{"formula": "Co7Ge", "sg": "Fm-3m", "xc": "DFT (LDA)", "net spin moment [Bohr magnetons per atom]": 0.00}
{"formula": "CaCoMnGe2", "sg": "I-4m2", "xc": "DFT-PBEsol", "net spin moment [Bohr magnetons per atom]": 0.47}